Simulation summary

1. amorphous C86H14 at 2.292 g/cm³: r2SCAN+rVV10 (remark: a learned potential made the glass; this method failed its lab check; its conductivities tend to be low) 600 K thermal conductivity by the Allen-Feldman (AF) method 2.41 W/(m K)
2. amorphous Sn7Te62S31: r2SCAN+rVV10 (remark: a learned potential made the glass) harmonic lattice specific heat CV at 100 K 0.191 J g⁻¹ K⁻¹, harmonic lattice specific heat CV at 150 K 0.219 J g⁻¹ K⁻¹, harmonic lattice specific heat CV at 200 K 0.232 J g⁻¹ K⁻¹, harmonic lattice specific heat CV at 250 K 0.240 J g⁻¹ K⁻¹, harmonic lattice specific heat CV at 300 K 0.245 J g⁻¹ K⁻¹, harmonic lattice specific heat CV at 400 K 0.249 J g⁻¹ K⁻¹